DFT results

When As substituting for Se in W2S3Se [P3m1] (1 in 4) is calculated with PET-OMat-S+D3(BJ) (machine-learned potential), the substitution energy is 1.09 eV.
When Se4 Sn1 V1 [P2/m] is calculated with r²SCAN+D3(BJ), the lattice constant a is 5.887 Å, the lattice constant b is 3.611 Å, the lattice constant c is 6.578 Å, the density is 5.766 g/cm³, the mean distance to the nearest neighbour is 2.562 Å and the β of the conventional cell is 90.25 °.
When Cd1 Pb1 S1 Se1 [R3m] is calculated with DFT (PBEsol), the energy of formation is -0.48 eV/atom.
When a S1 Te1 Zn2(11-20) slab [P3m1] (film thickness 4.0 Å) is calculated with DFT (PBE) (remark: doubtful: it includes the strain energy of another functional's geometry), the surface energy is 0.20 J/m2.
When vanadium at the Ti position in Ba2 O6 Ti1 Zr1 [Pmm2] (substituted fraction x = 1/4) is calculated with r2SCAN meta-GGA, the net spin moment of the cell is 1 μB and the largest spin moment on one atom is 0.747 μB.
We ran PBE+D3(BJ) on Sc substituting for Ti in 1T-TiS2 [P-3m1] (under +3% of biaxial strain in the (0001) plane, 11.1% Sc) and found that its lattice constant a is 3.458 Å, its lattice constant c is 5.425 Å, its mean distance from the doped site to its 6 nearest neighbours is 2.530 Å and its change in volume per atom is -0.433 %.
When B1 Co1 [Pnma] is calculated with r2SCAN meta-GGA (remark: doubtful: it includes the strain energy of another functional's geometry), the energy of formation is -0.30 eV/atom.
When an As1 Cr2 Sb1(11-20) slab [P-6m2] (film thickness 7.6 Å) is calculated with DFT (PBE), the work function is 4.64 eV.
We ran DFT-LDA on a vacancy-ordered double perovskite Rb2SnBr6(1 1 1) slab (film thickness 19.1 Å) and found that its ionization energy is 6.57 eV.
As measured, bulk BaO (NaCl type, Fm-3m) has a smallest direct gap of 3.98 eV (single crystal, 2 K, direct gap at X point). We ran HSE06@PBE on a NaCl-type BaO(0 0 1) slab (film thickness 13.7 Å) and found that its calculated smallest direct gap is 3.391 eV.
We ran DFT (PBEsol) on an In1 O4 Sc1 Zn1(11-20) slab [R3m] (film thickness 6.8 Å) and found that its calculated smallest direct gap is 1.833 eV.
We ran HSE06 hybrid DFT on a thin film exposing the (001) face of Pb1 Se1 (~9 Å thick) and found that its ionization energy is 4.85 eV.
We ran r2SCAN meta-GGA on Ge1 Mo1 Si1 [I4mm] and found that its volume is 14.2 Å³/atom.
When a thin film exposing the (001) face of S1 Y1 (t ≈ 11 Å, outermost Y atoms replaced with Sc) is calculated with DFT (PBEsol), the density of states within about 0.2 eV of the Fermi level is 0.668 states/eV per atom.
We ran HSE03 on a 2D sheet of Sb2 Se2 Te1 and found that its ionization energy is 5.75 eV.
We ran r2SCAN meta-GGA on Pb at the Al position in Al1 Ga1 Sb2 [R3m] (+2.4% biaxial strain in the (0001) plane (cubic {111}), 1 in 7 substituted) and found that its calculated gap between filled and empty levels is 0.000 eV.